Calculated properties

With HSE06, we obtain for Cu2Y3 (No. 65) (remark: doubtful: it includes the strain energy of another functional's geometry) an E_f of -0.18 eV/atom. Calculations on a (110) slab of GaRu5Ti4 (No. 123) (6.5 Å thick layer) with HSE06 yield an electronic density of states near the Fermi level (within about 0.2 eV) of 0.493 states/eV per atom. Calculations on AlSrO3 (No. 221) with MACE-MPA-0 (machine-learned potential) yield a GH of 59.29 GPa, a Young's modulus (Voigt–Reuss–Hill average) of 155.5 GPa, a single-crystal elastic constant C11 of 210.7 GPa, a single-crystal elastic constant C12 of 100.4 GPa, a single-crystal elastic constant C44 of 62.22 GPa and an isotropic Poisson ratio (VRH) of 0.311. With HSE06, we obtain for a (100) slab of ordered Hf0.5Zr0.5Zn2 (No. 71) (4.3 Å thick layer) a calculated electronic band gap of 0.00 eV. Calculations on a (010) slab of Pb5S2SeTe2 (No. 12) (6.5 Å thick layer) with HISS yield a calculated electronic band gap of 0.70 eV. Calculations on MgBaGe (No. 62) with PBEsol yield an E_f of -0.52 eV/atom. Calculations on a (11-20) slab of AlTi4C2S (No. 187) (6.2 Å thick layer) with HSE06 (remark: doubtful: it includes the strain energy of another functional's geometry) yield a specific surface energy of 2.49 J/m². With MACE-MPA-0 (machine-learned potential), we obtain for inverse Heusler GaFeMn2 (No. 216) a GH of 58.16 GPa, a Young's modulus (Voigt–Reuss–Hill average) of 154.2 GPa, a single-crystal elastic constant C11 of 169.2 GPa, a single-crystal elastic constant C12 of 136.2 GPa, a single-crystal elastic constant C44 of 125.4 GPa and an isotropic Poisson ratio (VRH) of 0.325.